Simulation summary

## PuPdAl intermetallic (space group Imma)
r2SCAN results
ΔH_f: -0.70 eV atom⁻¹

## Cu7Zn5 (space group P-1)
r2SCAN results
ΔH_f: -0.09 eV atom⁻¹

## YScFe4 intermetallic (space group F-43m)
r2SCAN results
ΔH_f: -0.04 eV atom⁻¹

## bismuth titanium oxide (Bi2TiO5) (space group Cmc21)
PBEsol results
ΔH_f: -1.97 eV atom⁻¹

## zirconium aluminum tin silicide (Zr30AlSn18Si5) (space group R-3m)
r2SCAN results
ΔH_f: -0.76 eV atom⁻¹

## strontium cerium manganese oxide (Sr2CeMnO6) (space group P21/c)
r2SCAN results
ΔH_f: -3.01 eV atom⁻¹

## HfNbTe4 (space group P-3m1)
r²SCAN+rVV10 results
ΔH_f: -0.72 eV atom⁻¹

## gallium aluminum oxide (Ga4Al2O9) (space group C2/m)
r2SCAN results
ΔH_f: -2.49 eV atom⁻¹

## Ca2SeI2 (space group R-3m)
rev-vdW-DF2 results
ΔH_f: -1.83 eV atom⁻¹

## holmium hafnium tantalum nitride (Ho6HfTa5N12) (space group P-62m)
r2SCAN results
ΔH_f: -1.74 eV atom⁻¹

## strontium chromium tungsten oxide (Sr2CrWO6) (space group C2/m)
r²SCANh results
ΔH_f: -2.81 eV atom⁻¹

## MnNi4 intermetallic (space group Cmmm)
r²SCAN+rVV10 results
ΔH_f: -0.16 eV atom⁻¹